First-principles data

With DFT (PBEsol), we obtain for substitutional rhodium on the calcium site in cubic CaF$_2$ (1 in 8) a net spin moment of the cell of 3 μB and a largest spin moment on one atom of 2.446 μB.

With optB88-vdW+U, we obtain for substitutional cadmium on the copper site in CuSiO$_3$ (space group Pmma, No. 51) (1 in 8) (remark: not the ground state) a net spin moment of the cell of 7 μB and a largest spin moment on one atom of 0.734 μB.

With r2SCAN meta-GGA, we obtain for substitutional scandium on the platinum site in half-Heusler TiPtGe (1 in 8) a net spin moment of the cell of 3.001 μB and a largest spin moment on one atom of 0.612 μB.

With DFT-LDA, we obtain for substitutional molybdenum on the chromium site (4-fold site) in MgCr$_5$Se$_8$ (space group I-4m2, No. 119) (1 in 10) a net spin moment of the cell of 31.92 μB and a largest spin moment on one atom of 3.945 μB.

With HSE06 hybrid DFT, we obtain for a neutral chromium-on-scandium antisite in Sc$_2$IrCrO$_8$ (space group Cmmm, No. 65) (24-atom cell) (remark: doubtful) a net spin moment of the cell of 3 μB and a largest spin moment on one atom of 2.190 μB.

With AK13, we obtain for substitutional titanium on the scandium site in ScOF (space group Fddd, No. 70) (1 in 8) a net spin moment of the cell of 1 μB and a largest spin moment on one atom of 0.936 μB.

Calculations on a neutral F vacancy in RaCdSbF (space group P4/nmm) (32-atom cell) with DD-RSH-CAM (remark: doubtful) yield a net spin moment of the cell of 1 μB.

With DD-RSH-CAM, we obtain for a neutral Sb vacancy (site 1 of 5) in Ga2Al4AsSb5 (space group C2) (36-atom cell) (remark: doubtful: a hybrid seldom loses a moment, so this one has probably kept a false state from its start) a net spin moment of the cell of 0.000 μB and a largest spin moment on one atom of 0.000 μB.

Calculations on substitutional antimony on the zirconium site in reidite (ZrSiO$_4$) (space group I4$_1$/a, No. 88) (1 in 4) with BLYP (remark: doubtful) yield a net spin moment of the cell of 0.158 μB and a largest spin moment on one atom of 0.045 μB.

With DFT-LDA, we obtain for a neutral missing arsenic atom (next to 2 Ga and 2 In) in In$_3$Ga$_3$P$_4$As$_2$ (space group Pmm2, No. 25) (24-atom cell) (remark: doubtful) a net spin moment of the cell of 0.467 μB and a largest spin moment on one atom of 0.084 μB.

Calculations on substitutional palladium on the beryllium site in orthorhombic BeSiN$_2$ (space group Pna2$_1$, No. 33) (1 in 8) with r2SCAN meta-GGA yield a net spin moment of the cell of 2 μB and a largest spin moment on one atom of 0.976 μB.

Calculations on a neutral missing gallium atom in GaTaO$_4$ (space group Pnc2, No. 30) (24-atom cell) with AM05 yield a net spin moment of the cell of 3 μB and a largest spin moment on one atom of 0.566 μB.

With r2SCAN+D3(BJ), we obtain for Zr substituting for Mg in wolframite-type MgMoO4 (space group P2/c) (1 in 4) a net spin moment of the cell of 2 μB and a largest spin moment on one atom of 0.514 μB.

With WC, we obtain for a neutral Ni-on-Li antisite in LiNiF3 (space group R-3) (40-atom cell) (remark: doubtful: the moment doesn't fit the electron count, so bands are partly filled on this k-mesh) a net spin moment of the cell of 1.526 μB and a largest spin moment on one atom of 1.593 μB.

With r2SCAN+D3(BJ), we obtain for a neutral H interstitial in MoGaO4 (space group I41md) (36-atom cell) a net spin moment of the cell of 7 μB and a largest spin moment on one atom of 1.019 μB.

With rev-vdW-DF2, we obtain for substitutional zinc on the cobalt site in Ir$_2$CoNi (space group I4/mmm, No. 139) (20% Zn) (remark: doubtful) a net spin moment of the cell of 1.018 μB.